When La2Ni2In (space group No. 127) (biaxially strained by +3.6% in the (100) plane, cell otherwise fixed) is calculated with r²SCAN, the average DOS within approximately ±0.2 eV of the Fermi level is 0.755 states/eV per atom, the E_strain is 23.99 meV per atom and the mean in-plane stress (negative in compression) is 4.481 GPa.